Be-substituted rocksalt ZnO (1 Be_Zn per 16-f.u. cell) (at equilibrium lattice parameters) was studied in PBEsol (remark: not checked against measurements), where its energy relative to 0.937 wurtzite ZnO + 0.063 wurtzite BeO equals 308.4 meV per formula unit.